First-principles data

| formula | space group | theory | result |
|---|---|---|---|
| monoclinic CaMgAuIn | C2/m | r²SCAN | magnitude of the Mg quadrupole coupling constant 6.16 MHz; highest pure quadrupole resonance frequency of magnesium 1.76 MHz; Vzz at the In nucleus 7.62 ×10²¹ V/m²; ηQ(In) 0.49; magnitude of the In quadrupole coupling constant 142 MHz; highest pure quadrupole resonance frequency of indium 23.3 MHz |
| monoclinic TaSbO₄ | Pc | r²SCAN | magnitude of the Sb quadrupole coupling constant 344 MHz; highest pure quadrupole resonance frequency of antimony 103 MHz |
| rhombohedral CsK₂Au₃P₂ | R-3m | r²SCAN+rVV10 | magnitude of the K quadrupole coupling constant 0.330 MHz; highest pure quadrupole resonance frequency of potassium 0.165 MHz; Vzz at the P nucleus -0.87 ×10²¹ V/m²; ηQ(P) 0.00 |
| tetragonal CaPd₂Ga₂ | I4/mmm | r²SCAN | magnitude of the Ga quadrupole coupling constant 3.89 MHz; highest pure quadrupole resonance frequency of gallium 1.95 MHz |
| ZnScInTe3 | Cmcm | r²SCAN+rVV10 | magnitude of the Sc quadrupole coupling constant 8.64 MHz; highest pure quadrupole resonance frequency of scandium 1.80 MHz; Vzz at the In nucleus -1.67 ×10²¹ V/m²; ηQ(In) 0.08; magnitude of the In quadrupole coupling constant 31.2 MHz; highest pure quadrupole resonance frequency of indium 5.20 MHz |
| orthorhombic BaGeOF₄ | Pbcm | r²SCAN | magnitude of the Ge quadrupole coupling constant 25.2 MHz; highest pure quadrupole resonance frequency of germanium 4.07 MHz; Vzz at the O nucleus 11.2 ×10²¹ V/m²; ηQ(O) 0.57; magnitude of the O quadrupole coupling constant 6.93 MHz; highest pure quadrupole resonance frequency of oxygen 1.97 MHz |
| KCd2IO6 | R3 | r²SCAN | magnitude of the I quadrupole coupling constant 7.51 MHz; highest pure quadrupole resonance frequency of iodine 2.25 MHz |
| monoclinic Cs₂TcF₇ | C2/c | r²SCAN | magnitude of the Tc quadrupole coupling constant 40.7 MHz; highest pure quadrupole resonance frequency of technetium 6.75 MHz |
| Ca3LaSb3 | P213 | r²SCAN+rVV10 | magnitude of the Sb quadrupole coupling constant 94.3 MHz; highest pure quadrupole resonance frequency of antimony 25.5 MHz |
| TiMo2Ga | Ama2 | r²SCAN | magnitude of the Ga quadrupole coupling constant 2.02 MHz; highest pure quadrupole resonance frequency of gallium 1.02 MHz |
| KBaTaO4 | I4mm | r²SCAN | magnitude of the Ba quadrupole coupling constant 19.5 MHz; highest pure quadrupole resonance frequency of barium 9.76 MHz; Vzz at the Ta nucleus -29.2 ×10²¹ V/m²; ηQ(Ta) 0.00; magnitude of the Ta quadrupole coupling constant 2236 MHz; highest pure quadrupole resonance frequency of tantalum 479 MHz |
| orthorhombic Na₂CuP | Cmcm | r²SCAN | magnitude of the Cu quadrupole coupling constant 52.1 MHz; highest pure quadrupole resonance frequency of copper 26.3 MHz; Vzz at the P nucleus -0.51 ×10²¹ V/m²; ηQ(P) 0.67 |